Computed values

compound; space group; functional; result
CsBiBr4; P21/c; r2SCAN+rVV10; "cesium electric field gradient (V_zz) -3.99 ×10²¹ V/m²; η_Q(Cs) 0.16; magnitude of C_Q(Cs) 0.331 MHz; highest pure quadrupole resonance frequency of cesium 0.071 MHz; bismuth electric field gradient (V_zz) 31.8 ×10²¹ V/m²; η_Q(Bi) 0.11"
Y3RhZn8; R3m; r2SCAN meta-GGA; "ħω_p 2.72 eV; rms electron group velocity at E_F 3.44 ×10⁵ m/s; bulk resistivity × electron mean free path 24.9 ×10⁻¹⁶ Ω m²; ħω_p,min 1.76 eV; plasma frequency along the direction where it is highest 3.10 eV; product of resistivity and electron mean free path along the most favourable axis 19.7 ×10⁻¹⁶ Ω m²"